Computed values

Compound, Method, Result
"In0.5625Ga0.4375P/Al0.3125Ga0.6875As0.1875P0.8125 heterojunction, coherently strained to (001)-oriented GaP0.8125Sb0.1875", HSE06 + spin-orbit coupling, CBO (Al0.3125Ga0.6875As0.1875P0.8125 − In0.5625Ga0.4375P) -0.0385 eV; VBO (In0.5625Ga0.4375P − Al0.3125Ga0.6875As0.1875P0.8125) 0.139 eV; theoretical band gap of In0.5625Ga0.4375P 1.88 eV; theoretical band gap of Al0.3125Ga0.6875As0.1875P0.8125 1.98 eV
"Cd0.9375Mg0.0625Se0.5625Te0.4375/Hg0.5Cd0.5Se0.625Te0.375 heterojunction, coherently strained to (001)-oriented CdS0.4375Te0.5625", HSE06 + spin-orbit coupling, CBO (Hg0.5Cd0.5Se0.625Te0.375 − Cd0.9375Mg0.0625Se0.5625Te0.4375) -0.673 eV; VBO (Cd0.9375Mg0.0625Se0.5625Te0.4375 − Hg0.5Cd0.5Se0.625Te0.375) -0.217 eV; theoretical band gap of Cd0.9375Mg0.0625Se0.5625Te0.4375 1.25 eV; theoretical band gap of Hg0.5Cd0.5Se0.625Te0.375 0.360 eV
"In0.0625Ga0.9375As/Al0.0625Ga0.9375As0.9375Sb0.0625 heterojunction, coherently strained to (001)-oriented GaAs", HSE06 + spin-orbit coupling, CBO (Al0.0625Ga0.9375As0.9375Sb0.0625 − In0.0625Ga0.9375As) 0.0896 eV; VBO (In0.0625Ga0.9375As − Al0.0625Ga0.9375As0.9375Sb0.0625) -0.0551 eV; theoretical band gap of In0.0625Ga0.9375As 1.19 eV; theoretical band gap of Al0.0625Ga0.9375As0.9375Sb0.0625 1.23 eV
"Zn0.8125Cd0.1875Se0.75Te0.25/Zn0.875Cd0.125S0.1875Se0.0625Te0.75 heterojunction, coherently strained to (001)-oriented MgSe", HSE06 + spin-orbit coupling, CBO (Zn0.875Cd0.125S0.1875Se0.0625Te0.75 − Zn0.8125Cd0.1875Se0.75Te0.25) 0.421 eV; VBO (Zn0.8125Cd0.1875Se0.75Te0.25 − Zn0.875Cd0.125S0.1875Se0.0625Te0.75) -0.342 eV; theoretical band gap of Zn0.8125Cd0.1875Se0.75Te0.25 1.65 eV; theoretical band gap of Zn0.875Cd0.125S0.1875Se0.0625Te0.75 1.73 eV
"In0.6875Al0.125Ga0.1875As0.875Sb0.125/In0.9375Al0.0625As heterojunction, coherently strained to (001)-oriented GaSb", HSE06 + spin-orbit coupling, CBO (In0.9375Al0.0625As − In0.6875Al0.125Ga0.1875As0.875Sb0.125) -0.0890 eV; VBO (In0.6875Al0.125Ga0.1875As0.875Sb0.125 − In0.9375Al0.0625As) 0.126 eV; theoretical band gap of In0.6875Al0.125Ga0.1875As0.875Sb0.125 0.321 eV; theoretical band gap of In0.9375Al0.0625As 0.359 eV
"GaAs0.4375Sb0.5625/AlSb heterojunction, coherently strained to (001)-oriented InAs", HSE06 + spin-orbit coupling, CBO (AlSb − GaAs0.4375Sb0.5625) 0.799 eV; VBO (GaAs0.4375Sb0.5625 − AlSb) 0.333 eV; theoretical band gap of GaAs0.4375Sb0.5625 0.287 eV; theoretical band gap of AlSb 1.42 eV
"In0.125Al0.125Ga0.75As/GaAs0.8125P0.1875 heterojunction, coherently strained to (001)-oriented GaAs", HSE06 + spin-orbit coupling, CBO (GaAs0.8125P0.1875 − In0.125Al0.125Ga0.75As) 0.132 eV; VBO (In0.125Al0.125Ga0.75As − GaAs0.8125P0.1875) 0.0477 eV; theoretical band gap of In0.125Al0.125Ga0.75As 1.28 eV; theoretical band gap of GaAs0.8125P0.1875 1.46 eV
"In0.3125Al0.6875P/Al0.8125Ga0.1875As0.75P0.25 heterojunction, coherently strained to (001)-oriented Al0.75Ga0.25As", HSE06 + spin-orbit coupling, CBO (Al0.8125Ga0.1875As0.75P0.25 − In0.3125Al0.6875P) 0.113 eV; VBO (In0.3125Al0.6875P − Al0.8125Ga0.1875As0.75P0.25) -0.264 eV; theoretical band gap of In0.3125Al0.6875P 2.07 eV; theoretical band gap of Al0.8125Ga0.1875As0.75P0.25 1.92 eV